Task: estimate the MS1 result for a (0001) slab of Pd3Rh2 (parent-cubic {111} orientation, with a thickness of about 11 Å).
Answer: work function 5.2 eV

Task: estimate the r²SCAN result for a neutral Sc vacancy (4-fold site) in Sc4S3 in Cmmm (28-atom cell).
Answer: mean outward shift of the defect site's first shell of neighbours -0.029 Å and largest shift of a host atom 0.060 Å

Task: estimate the HSE result for the (11-20) surface of Al2Ga3P3Sb2 in R3m, rhombohedral (4.0 Å thick).
Answer: calculated band gap 2.4 eV

Task: estimate the GGA-PBEsol result for a neutral zinc-on-cadmium antisite (Zn_Cd) in Cd4Te5Zn in I-4, tetragonal (30-site supercell, all Δμ = 0 relative to the elemental phases).
Answer: formation energy 0.0 eV